Simulation summary

- Ta4Co5Sb5 [I-4], Fe substitutional on Co: r2SCAN, against HSE06's band edges defect's acceptor level, above the valence-band top 0.83 eV, defect's deepest level, from the nearer band edge 0.69 eV, peak energy of the acceptor's emission 0.60 eV, defect's classical barrier to capture 0.40 eV
- YBiO4 [P2/c], Cr substitutional on Y: r2SCAN, against HSE06's band edges defect's acceptor level, above the valence-band top 2.08 eV
- CsLaZnTe3 [Cmcm], Cu substitutional on Zn: r2SCAN, against HSE06's band edges defect's acceptor level, above the valence-band top 0.70 eV, defect's deepest level, from the nearer band edge 0.70 eV, peak of the defect's emission 1.27 eV, defect's classical barrier to capture 1.16 eV
- AgBeGaTe3 [Cc], Ag vacancy: a hydrogen-like model (on r2SCAN+rVV10's band mass) (remark: a hydrogen-like estimate) defect's acceptor level, above the valence-band top 0.07 eV, defect's deepest level, from the nearer band edge 0.07 eV
- Mg2Zn7Sn2TeO16 [C2221], Li substitutional on Zn: r2SCAN, against HSE06's band edges defect's acceptor level, above the valence-band top 1.21 eV, defect's deepest level, from the nearer band edge 1.21 eV
- Mg6PdHf5Br36 [P321], Li on Mg's site: r2SCAN+rVV10, against HSE06's band edges defect's acceptor level, above the valence-band top 1.36 eV, defect's deepest level, from the nearer band edge 0.85 eV
- CuSnI3 [R-3], interstitial H atom: r2SCAN+rVV10, against HSE06's band edges defect's acceptor level, above the valence-band top 1.33 eV, defect's deepest level, from the nearer band edge 1.33 eV, formation energy of interstitial H⁺ at the valence-band top 0.64 eV
- RbMgAs [P4/nmm], Li on Mg's site: r2SCAN, against HSE06's band edges defect's acceptor level, above the valence-band top 0.40 eV, defect's deepest level, from the nearer band edge 0.40 eV
- La2SiO4Te [Pbcm], Ca substitutional on La: r2SCAN, against HSE06's band edges defect's acceptor level, above the valence-band top 0.49 eV, defect's deepest level, from the nearer band edge 0.49 eV, defect's classical barrier to capture 1.19 eV
- RbSc(CO3)2 [R-3], B substitutional on C: r2SCAN, against HSE06's band edges defect's acceptor level, above the valence-band top 1.87 eV, defect's deepest level, from the nearer band edge 1.87 eV
- LuAgSe2 [Pnma], As substitutional on Se: r2SCAN, against HSE06's band edges defect's acceptor level, above the valence-band top 0.70 eV, defect's deepest level, from the nearer band edge 0.70 eV, peak energy of the acceptor's emission 1.59 eV, defect's classical barrier to capture 2.00 eV
- DyGaO3 [Pnma], Mg on Ga's site: r2SCAN, against HSE06's band edges (remark: 4f levels left out) defect's acceptor level, above the valence-band top 0.84 eV, defect's deepest level, from the nearer band edge 0.84 eV
- Li2BaHfS4 [I-42m], P substitutional on S: r2SCAN+rVV10, against HSE06's band edges defect's acceptor level, above the valence-band top 1.59 eV, defect's deepest level, from the nearer band edge 1.59 eV, peak energy of the acceptor's emission 1.70 eV, defect's classical barrier to capture 1.32 eV
- CsCuZnHfS4 [Ama2], P substitutional on S: r2SCAN+rVV10, against HSE06's band edges defect's acceptor level, above the valence-band top 1.16 eV, defect's deepest level, from the nearer band edge 1.16 eV, peak energy of the acceptor's emission 1.92 eV, defect's classical barrier to capture 4.47 eV
- ZrSnO3 [P21/c], N substitutional on O: r2SCAN+rVV10, against HSE06's band edges defect's acceptor level, above the valence-band top 0.69 eV, depth of N's deepest level 0.69 eV
- gamma-CsSnBr3, interstitial H atom: a hydrogen-like model (on r2SCAN+rVV10's band mass) (remark: a hydrogen-like estimate) defect's acceptor level, above the valence-band top 0.00 eV, defect's deepest level, from the nearer band edge 0.00 eV
- HfOSe [P213], N substitutional on O: r2SCAN, against HSE06's band edges defect's acceptor level, above the valence-band top 0.56 eV, defect's deepest level, from the nearer band edge 0.56 eV, peak energy of the acceptor's emission 2.43 eV, defect's classical barrier to capture 3.55 eV
- K2NiF4-type Ca2GeO4 [I4/mmm], interstitial Cl atom: r2SCAN, against HSE06's band edges defect's acceptor level, above the valence-band top 1.87 eV, defect's deepest level, from the nearer band edge 1.87 eV
- BaPbSe2 [P21/c], K substitutional on Ba: r2SCAN, against HSE06's band edges defect's acceptor level, above the valence-band top 0.22 eV, defect's deepest level, from the nearer band edge 0.22 eV, peak of the defect's emission 1.42 eV, defect's classical barrier to capture 1.37 eV
- ordered BeSe0.25S0.75 [P63mc], P substitutional on S: r2SCAN, against HSE06's band edges defect's acceptor level, above the valence-band top 1.34 eV, defect's deepest level, from the nearer band edge 1.34 eV, peak energy of the acceptor's emission 2.63 eV, defect's classical barrier to capture 3.62 eV
- Y3As5O12 [R3], N on O's site: r2SCAN, against HSE06's band edges defect's acceptor level, above the valence-band top 1.59 eV, depth of N's deepest level 1.59 eV
- CdZn2BeTe4 [I-42m], Sb substitutional on Te: r2SCAN+rVV10, against HSE06's band edges defect's acceptor level, above the valence-band top 0.51 eV, defect's deepest level, from the nearer band edge 0.51 eV, peak energy of the acceptor's emission 1.80 eV, defect's classical barrier to capture 3.83 eV
- GaC2H6TeI [P1], Zn on Ga's site: r2SCAN+rVV10, against HSE06's band edges defect's acceptor level, above the valence-band top 0.67 eV, defect's deepest level, from the nearer band edge 0.67 eV, peak energy of the acceptor's emission 1.25 eV, defect's classical barrier to capture 2.36 eV
- ordered In0.5Ga0.25Al0.25P [Pc], Si substitutional on P: r2SCAN+rVV10, against HSE06's band edges defect's acceptor level, above the valence-band top 0.18 eV, defect's deepest level, from the nearer band edge 0.18 eV, peak energy of the acceptor's emission 2.03 eV, defect's classical barrier to capture 10.51 eV